{"compound": "Al3Sc", "space_group": "Pm-3m", "system": "Re on Sc's site", "method": "r2SCAN", "Re Bader charge [e]": -3.64, "μ(Re) [μB]": 0, "defect relaxation volume [Å³]": -9.9, "shortest rhenium-aluminum distance [Å]": 2.64}
{"compound": "Re interstitial in a-Ti47N33O20", "system": "geometry-optimized from the largest cavities, site average", "method": "r2SCAN", "remark": "a learned potential made the glass", "q_Bader(Re) at the lowest-barrier saddle point [e]": -0.04, "Re Bader volume in the transition state for the lowest-barrier migration hop [Å³]": 19.7, "magnetic moment of Re at the saddle point of the lowest-barrier hop [μB]": 0, "nearest-neighbour distance of Re at the saddle point of the lowest-barrier hop [Å]": 2.05}
{"compound": "Re single atom + V_S(top) in free-standing 1T-SnS2 monolayer", "system": "landing site for approach from below", "method": "r2SCAN+rVV10", "net Bader charge of Re [e]": 0.89, "distance of closest approach between Re and S atoms [Å]": 2.19, "distance of closest approach between Re and Sn atoms [Å]": 2.70}
{"compound": "Re single atom + V_S(top) in free-standing 1T-ZrS2 monolayer", "system": "landing site for approach from below", "method": "r2SCAN+rVV10", "net Bader charge of Re [e]": 0.11, "distance of closest approach between Re and S atoms [Å]": 2.29, "distance of closest approach between Re and Zr atoms [Å]": 2.81}